First-principles data

W on In's site next to a vacancy of Zn in InGaZnO4 (space group P2/m) (Ga and Zn ordered in rows, charge +2, spin 1/2, on the In site with 6 O at a mean 2.19 Å, about C1 symmetry, nucleus: W with 7 O at 1.80 to 2.38 Å, part of the defect, 4.26 Å from the atom with the most spin) was studied in DD-PBE0 on HSE06 geometries (remark: transition-metal guests' couplings missed their lab check; not fully relaxed; the isotropic part lacks core polarization), where its b(¹⁸³W) (hyperfine tensor with A∥ = a + 2b) equals -0.05 MHz.
Within hybrid DFT (HSE06), a tungsten interstitial (Wᵢ) in 4H-SiC (4H polytype, charge +3, spin 1/2, about Cs symmetry, nucleus: W with 6 C at 1.98 to 2.48 Å and 5 Si at 2.25 to 2.50 Å, part of the defect and with the most spin) (remark: transition-metal guests' couplings missed their lab check; the orbital term is left out, and may be large; the isotropic part lacks core polarization; in a test radical the isotropic part was over 25% off the all-electron value) is found to have a b(¹⁸³W) (hyperfine tensor with A∥ = a + 2b) of -16.7 MHz.